DFT results

| Crystal | Space group | Case | Functional | Remark | Result |
|---|---|---|---|---|---|
| low-density a-InGaZnO₄ model with ρ = 5.24 g·cm⁻³ | - | O atom (bonded to 2 In and 2 Zn; 3.56 Å from the defect) at an O vacancy (charge +2; the missing O was bonded to 1 In, 1 Ga and 1 Zn; nearest metals In at 2.2 Å, Zn at 2.2 Å, Ga at 2.8 Å, Zn at 3.1 Å and In at 3.5 Å) | r2SCAN | not checked against measurements; a learned potential made the glass; includes a lasting rearrangement of the glass; without the cell's charged background, about 0.2 eV higher per unit of positive charge; with the core hole its sign may differ | initial-state O 1s binding-energy shift (relative to its element's mean in the defect-free film) -0.35 eV; initial-state O 1s binding-energy shift (relative to the same atom without the defect) -0.03 eV |
| pristine Ru(0001) | - | methoxo(methyl)bis(methylcyclopentadienyl)hafnium adsorbed on a full inhibitor layer of (dimethylamino)trimethylsilane (bound by SiMe3(NMe2) → SiC5H14N* + ½ H2; 1.9 per nm²), less one molecule per cell,, cell footprint 1.57 nm² | transition-state theory on optB88-vdW//r2SCAN+rVV10 | not checked against measurements; with estimated vibrations | Arrhenius activation energy of molecular desorption (250 °C) 1.46 eV; log10 of the rate constant of molecular desorption in s⁻¹ (150 °C) 4.0; log10 of the rate constant of molecular desorption in s⁻¹ (250 °C) 7.3; log10 of the rate constant of molecular desorption in s⁻¹ (350 °C) 9.6 |
| first transition state for Ge–O bond cleavage in GeCl(OH)₂-OGeH₃ (GeO₂ cluster model) by HCl in water | - | 3 further explicit waters, etchant at 1 mol/L, its parts already together, associative path; at this point: Ge-Cl forms | B3LYP-D4/C-PCM | - | Ge-O distance (bond to the leaving group) 1.800 Å; magnitude of the imaginary frequency 90 cm-1; Ge-Cl distance (forming bond) 2.792 Å; angle between the forming bond and the bond to the leaving group 172 degrees |
| reaction Mo(PhEt)2* → Mo(cyclo[C(CHCH3)CHCHCHCHCH])(PhEt)* + H* on Mo(110) precovered with 1.1 PhEt per nm² | - | 1.75 nm² cell, PhEt: ethylbenzene | RPBE//rev-vdW-DF2 | any barrier to entering the layer is left out | energy of the transition state relative to the gas-phase reactant 1.41 eV |
| TiAl₃ | I4/mmm, no. 139 | B bound to the Al vacancy, most stable Al vacancy site, B with 4 Ti and 8 Al neighbors | r2SCAN+rVV10 on rescaled r2SCAN geometries | not checked against measurements | binding energy of interstitial B to the vacancy (positive if they attract, without zero-point energy) 1.84 eV; binding energy of interstitial B to the vacancy (positive if they attract, with zero-point energy from r2SCAN) 1.89 eV |
| fourth transition state in the aqueous cleavage of the Si-O bond of Si(OH)F2-OSiH3 (a cluster model of SiO2) by water (helped by HF) | - | 3 further explicit waters, etchant at 1 mol/L, associative path; at this point: Si-O breaks | B3LYP-D4/C-PCM | - | Si-O distance (bond to the leaving group) 2.232 Å; magnitude of the imaginary frequency 144 cm-1 |
| an O vacancy with added N near the interface of amorphous HfO2 on amorphous InGa3Zn2O8 | - | 2.0 Å into the amorphous HfO2 from interface 1 | TASK | one site in one model; shallow levels aren't counted; includes a wider rearrangement of the stack | stable charge with the Fermi level at the VBM of amorphous InGa3Zn2O8 4 e; stable charge with the Fermi level at the CBM of amorphous InGa3Zn2O8 -1 e |
| clean α-Al₂O₃(0001) slab | - | Hf atom (in Cl2Hf; bonded to 2 Cl, and to 4 O of the surface) of the adsorbed product of the step HfCl3* → HfCl2* + Cl* (earlier: HfCl4 dissociates at its bond to Cl), 0.73 nm⁻² coverage | HSE06 ΔSCF on r2SCAN+rVV10 geometries | its lab check passed, but had no case like this; its calibration, in a metal, may not carry over; the product may have lower forms; less sure for a transition metal in a compound | core-level Hf 4f7/2 binding energy (from the vacuum level of the adsorbate-free surface, calibrated to one measured line) 22.54 eV |
| P at the [11̄0]-tilt Σ11 (113) symmetric grain boundary in fcc Ir | - | substitutional at Ir site, 1.17 solute atoms/nm² | PBEsol + Landauer transport | the same calculation in r2SCAN missed its lab check on pure metals' clean boundaries; may not be converged | specific resistance added to the clean boundary's 0.074 fΩ m²; specific resistance 0.353 fΩ m²; mean electron reflection probability 42.0 %; Landauer conductance per area 1.190 ×10¹⁵ S/m² |
| neutral B atom interacting with a neutral Pb atom in vacuum | - | for the lowest state found, signed by the polarity of the lead end | scalar-relativistic r2SCAN | - | dipole moment (0.5 Å apart) -1.08 D; dipole moment (0.6 Å apart) -1.67 D; dipole moment (0.7 Å apart) -0.74 D; dipole moment (0.8 Å apart) -0.14 D; dipole moment (0.9 Å apart) 0.42 D; dipole moment (1 Å apart) 0.91 D |
| amorphous SiO₂ film surface with an areal OH density of 4.1/nm² | - | reaction O-H* + MoO2Cl2 → O-MoO2Cl* + HCl at a full inhibitor layer of butylphosphonic acid (bound by BuPO3H2 + OH* → PC4H10O3* + H2O; 3.4 per nm²), 10 Pa gas pressure, 1.45 nm² cell | transition-state theory on r2SCAN+rVV10 | not checked against measurements; an unconfirmed saddle; one patch of a glass that a learned potential made; the separated products may be too high; the slab has a lower form; with estimated vibrations | log10 of the net rate per site in s⁻¹, ignoring competing reactions (250 °C) -12.5; log10 of the net rate per site in s⁻¹, ignoring competing reactions (400 °C) -9.8; log10 of the net rate per site in s⁻¹, ignoring competing reactions (550 °C) -8.0 |
| solid Al2(tBu)4(N2H4)(N2H2) | - | molecular crystal, SG C2/c, 2 f.u./primitive cell | PBE0-D4//rev-vdW-DF2 | the same calculation in rev-vdW-DF2 missed its lab check on differences between like compounds | static sublimation energy (no vibrations) 169.3 kJ/mol; sublimation enthalpy at 298 K (estimated as the static energy minus 2RT) 164.4 kJ/mol; D4 dispersion part of the static sublimation energy 132.7 kJ/mol |
| gaseous AuI2 | - | name: gold diiodide | B2GP-PLYP-D3(BJ)//ωB97X-D3(BJ) | not checked against measurements; a ground state's spin is unsure | adiabatic ionization energy 8.84 eV |
| dissociation of GeCl₂I₂ into GeClI₂ and Cl in the gas phase | - | - | ωB97M-V//ωB97X-D3(BJ) | not checked against measurements | bond dissociation energy at 0 K 3.58 eV |
| dissociative (e,2e) reaction of gas-phase BCl₃(AsH₃) leading to neutral BCl₂(AsH₃) and the Cl⁺ ion | - | - | PBE0-D3(BJ)//ωB97X-D3(BJ) | not checked against measurements | thermochemical threshold energy at 0 K 17.48 eV |
| amorphous form of Ga₂O₃ | - | O atom (of a hydroxyl; neighbours Ga at 1.90 Å (which has 5 O), Ga at 2.01 Å (6 O); H at 0.969 Å; 0.97 Å from the defect) at interstitial H (charge +1; as a hydroxyl; nearest metals Ga at 2.3 Å, Ga at 2.6 Å, Ga at 2.7 Å, Ga at 2.8 Å and Ga at 2.9 Å) | HSE06 ΔSCF on r2SCAN geometries | a learned potential made the glass; includes a lasting rearrangement of the glass; without the cell's charged background, about 0.2 eV higher per unit of positive charge | core-level O 1s binding-energy shift (relative to its element's mean in the defect-free film) 1.40 eV |